Calculated properties

Na$_2$SrSe$_2$ (P-3m1, no. 164), biaxial ε$_∥$ = -2%, (11-20) plane | r²SCAN | average electron effective mass 0.25 mₑ
Co2PdSiO4 (Fmm2), -3% biaxial strain in the (001) plane | mBEEF | highest spin moment of any atom 2.511 Bohr magnetons | E$_{strain}$ 12.01 meV atom⁻¹ | average in-plane stress (tensile positive) -4.983 GPa
aluminum cobalt fluoride (AlCoF6) (R-3) | PET-OMat-S (machine-learned potential) (remark: without LO-TO splitting) | highest Γ-point phonon frequency 629 1/cm
TlCuSe (P63/mmc) | WC | Poisson's ratio from the Hill-averaged bulk and shear moduli 0.341 | longitudinal sound velocity v$_l$ (polycrystalline) 2.923 km/s | transverse wave speed c$_T$ in a polycrystalline solid 1.435 km/s | θ$_D$ from the mean sound velocity 167.9 K
BFN (Fm-3m, no. 225) | r²SCAN (remark: not the ground state) | lattice constant a 8.114 Å | calculated density 6.459 g/cm^3 | nearest-neighbor distance averaged over all atoms 2.180 Å
BaPdGa$_6$ (P4/mmm, no. 123), biaxial ε$_∥$ = +1%, (001) plane | PBEsol | E$_{strain}$ 1.231 meV atom⁻¹ | average in-plane stress (tensile positive) 1.103 GPa
Fe2Li6CuAg (Cm) | PET-OMat-S (machine-learned potential) | bulk modulus B 33 GPa
B2 cobalt monosilicide, spin-restricted | PBEsol | lattice constant a 2.758 Å | calculated density 6.890 g/cm^3 | nearest-neighbor distance averaged over all atoms 2.388 Å [experimental value: CoSi (B20, P213): density 6.5 g/cm³]
Sc$_4$Ir$_3$ (R-3m, no. 166) | SCAN+rVV10 | DOS near E$_F$ (about ±0.2 eV) 0.592 states/eV per atom
InGeS3 (C2/m), at 1 GPa | r²SCAN+D3(BJ) | lattice constant a 12.21 Å | b-axis lattice constant 3.614 Å | unit-cell edge length c 9.936 Å | calculated density 4.297 g/cm^3 | nearest-neighbor distance averaged over all atoms 2.305 Å | d$_{min}$(Ge–first shell) 2.215 Å
Sr$_2$MgBr$_6$ (C2/m, no. 12) | SOGGA | hole effective mass (harmonic mean over directions) 1.393 mₑ
BaCu$_2$O$_3$ (Cmmm, no. 65), biaxial ε$_∥$ = +1%, (001) plane | vdW-DF-C09 | DOS near E$_F$ (about ±0.2 eV) 0.305 states/eV per atom
LiNaTa$_2$O$_6$ (Amm2, no. 38) | HSE06@PBE | theoretical band-gap energy 4.33 eV
Au$_6$AgAl$_2$ (Fmmm, no. 69) | AM05 | DOS near E$_F$ (about ±0.2 eV) 0.258 states/eV per atom
Rh3Ni3Ag2Al8 (P4/mmm) | PBEsol | formation energy per atom -0.62 eV atom⁻¹
In2Al3As4P (I-4m2) | PET-MAD-S 1.6 (machine-learned potential) | lowest ω$_{opt}$(Γ) (< 0 if imaginary) 50.21 1/cm
BaCaMnCoO$_5$ (I4/mmm, no. 139), uniaxial strain ∥ [001]: -1% | MACE-MPA-0 (machine-learned potential) | E$_{strain}$ 0.494 meV atom⁻¹ | tension-positive uniaxial stress -1.217 GPa
Pb$_5$S$_2$Se$_2$Te (C2/m, no. 12) | PET-OMat-S (machine-learned potential) | lowest ω$_{opt}$(Γ) (< 0 if imaginary) -54.41 1/cm
Ga$_2$Al$_2$P$_3$Sb (R3m, no. 160) | GW (G0W0@HSE06) | theoretical band-gap energy 1.23 eV
C$_5$H$_4$N$_2$O$_3$S$_2$ (P-1, no. 2) | HISS | theoretical band-gap energy 3.61 eV
YNi$_4$Cd (F-43m, no. 216) | LDA | DOS near E$_F$ (about ±0.2 eV) 0.781 states/eV per atom
Al$_8$Pb (I4/mmm, no. 139) | HSE06 | lowest ω$_{opt}$(Γ) (< 0 if imaginary) 35.18 1/cm
Rb$_2$K$_2$ZnP$_2$ (R-3m, no. 166), uniaxial strain ∥ [1-100]: +3.6% | LDA | average volume per atom 33.8 Å³ per atom
AgNi$_2$VS$_4$ (P-42m, no. 111) | MACE-MPA-0 (machine-learned potential) | average volume per atom 21.0 Å³ per atom